DFT results

orthorhombic TiMo (space group Cmmm, #65), ε_[010] = -0.5%, uniaxial by PW91+SOC → theoretical energy gap 0.00 eV
Ga3PAs2 (space group P3m1) by PBE0@PBE → theoretical energy gap 1.99 eV
orthorhombic LiHS (lithium hydrosulfide) (space group Pmc2_1, #26), ε_[010] = -1%, uniaxial by HSE06@PBE → theoretical energy gap 4.57 eV
fluorite cadmium fluoride by WC → theoretical energy gap 2.94 eV [expt.: band gap 8.0 eV (approximate value)]
tetragonal Rb3CrBr6 (space group I4/mmm, #139), at p = 2 GPa by AM05 → theoretical energy gap 1.10 eV
RuRhCo2 (space group P4/mmm) by DFT (PBEsol) → theoretical energy gap 0.00 eV
Zn2SSe (space group P3m1) by PBEsol0 → theoretical energy gap 3.05 eV
monoclinic Sc2InN3 (space group C2/m, #12), C2/m-ordered, unlike-pair fraction 44% by DFT (PBE) → theoretical energy gap 1.20 eV
trigonal Ta3NbC2N2 (space group P3m1, #156), ε_[0001] = +2%, uniaxial by revPBE → theoretical energy gap 0.00 eV
TiCo2NiSi2 (space group Pmc21) by DFT (PBE) → theoretical energy gap 0.00 eV
Si4Ge3Sn (space group Pm), +0.75% biaxial strain in the (100) plane by PW91 → theoretical energy gap 0.00 eV
YGe2SbTe5 (space group P3m1), +2.4% uniaxial strain along [0001], other dimensions held by DFT-LDA → theoretical energy gap 0.51 eV
rhombohedral Li2TaPO6 (space group R-3, #148) by DFT (PBE) → theoretical energy gap 3.51 eV
tetragonal TlAlH4 (space group I4/mcm, #140), (001) in-plane biaxial strain of +4.5% by HSE06 hybrid DFT → theoretical energy gap 1.00 eV
orthorhombic W2MoSi6 (space group C222, #21), +4.5% strain along [100], no Poisson relaxation by DFT (PBEsol) → theoretical energy gap 0.00 eV
monoclinic NaLiAg2In4S8 (space group C2, #5) by r2SCAN meta-GGA → theoretical energy gap 1.64 eV
KNbS3 (space group R3m), -1.5% uniaxial strain along [0001] by HSE06@PBE → theoretical energy gap 1.39 eV
trigonal W2SSe3 (space group P3m1, #156), -3.6% biaxial strain in (0001), no Poisson relaxation by DFT (PBE) → theoretical energy gap 0.85 eV
hexagonal SrCuN (space group P6_3/mmc, #194) by r2SCAN meta-GGA → theoretical energy gap 0.00 eV
orthorhombic AlB7N8 (space group Pmm2, #25), at p = 3 GPa by GFN1-xTB (tight binding) → theoretical energy gap 0.00 eV
WMoSe3Te (space group P3m1) by HSE06 hybrid DFT → theoretical energy gap 1.12 eV
AlNbO4 (space group P-4m2) by GW (G₀W₀@PBEsol) → theoretical energy gap 3.58 eV
orthorhombic TiIrO4 (space group Cmmm, #65), ε_[001] = +1%, uniaxial by DFT-LDA → theoretical energy gap 0.00 eV
rhombohedral Ge2As2STe4 (space group R3m, #160), (0001) in-plane biaxial strain of +1% by DFT-LDA → theoretical energy gap 0.33 eV
monoclinic NiPdGe2 (space group P2_1/m, #11) by SCAN → theoretical energy gap 0.00 eV
orthorhombic VNb3P4 (space group Pmm2, #25) by DFT (PBE) → theoretical energy gap 0.00 eV
MgHgS2 (space group P-4m2), -3.6% biaxial strain in the (001) plane by DFT (PBE) → theoretical energy gap 1.06 eV
tetragonal SnGeO4 (space group P-42_1m, #113) by HSEsol → theoretical energy gap 2.80 eV
Cu2WS4 (copper tungsten sulfide), 2D form by DFT (PBE) → theoretical energy gap 1.65 eV
Pt3Hg3Ga2 (space group Pmm2) by DFT (PBEsol) → theoretical energy gap 0.00 eV
rhombohedral Au2In3Sn (space group R3m, #160) by rSCAN → theoretical energy gap 0.00 eV
LaYAl2O6 (space group P4/mmm) by DFT (PBEsol) → theoretical energy gap 3.10 eV